compound	case	method	result
gaseous Si(OMe)3(OPh)	name: trimethoxy(phenoxy)silane	ωB97M-V//ωB97X-D3(BJ)	ΔE_relax (cation, neutral geometry → cation geometry) -0.50 eV
gaseous SiMe2(OiPr)	name: isopropoxodimethylsilicon	ωB97M-V//ωB97X-D3(BJ)	ΔE_relax (cation, neutral geometry → cation geometry) -1.26 eV; E(anion, optimized) − E(anion, neutral geometry) -0.63 eV
gaseous IrCp(NMe3)	name: (cyclopentadienyl)(trimethylamine)iridium	ωB97M-V//ωB97X-D3(BJ)	energy of the rearranged cation relative to the cation at the neutral geometry -0.52 eV
gaseous MoOF4	name: tetrafluorooxomolybdenum	ωB97M-V//ωB97X-D3(BJ)	ΔE_relax (cation, neutral geometry → cation geometry) -1.10 eV; E(anion, optimized) − E(anion, neutral geometry) -0.54 eV
gaseous SnH3I	name: trihydridoiodotin	ωB97M-V//ωB97X-D3(BJ)	ΔE_relax (cation, neutral geometry → cation geometry) -0.32 eV
gaseous Hf(OMe)4(OH2)	name: aquatetramethoxohafnium	ωB97M-V//ωB97X-D3(BJ)	ΔE_relax (cation, neutral geometry → cation geometry) -1.11 eV
gaseous BiF4	name: bismuth tetrafluoride	ωB97M-V//ωB97X-D3(BJ)	ΔE_relax (cation, neutral geometry → cation geometry) -0.49 eV; E(anion, optimized) − E(anion, neutral geometry) -0.78 eV
gaseous PtBr	name: platinum monobromide	ωB97M-V//ωB97X-D3(BJ)	ΔE_relax (cation, neutral geometry → cation geometry) -0.04 eV; E(anion, optimized) − E(anion, neutral geometry) 0.00 eV
gaseous Ga(NHMe)3	name: tris(methylamido)gallium	ωB97M-V//ωB97X-D3(BJ)	ΔE_relax (cation, neutral geometry → cation geometry) -0.36 eV
gaseous AlMe2(AsH3)	name: (arsine)dimethylaluminium	ωB97M-V//ωB97X-D3(BJ)	ΔE_relax (cation, neutral geometry → cation geometry) -0.86 eV; E(anion, optimized) − E(anion, neutral geometry) -0.36 eV
gaseous Zr(OtBu)	name: (tert-butoxo)zirconium	ωB97M-V//ωB97X-D3(BJ)	ΔE_relax (cation, neutral geometry → cation geometry) -0.07 eV; E(anion, optimized) − E(anion, neutral geometry) -0.12 eV
gaseous AlBr2	name: aluminium dibromide	ωB97M-V//ωB97X-D3(BJ)	ΔE_relax (cation, neutral geometry → cation geometry) -0.97 eV; E(anion, optimized) − E(anion, neutral geometry) -0.55 eV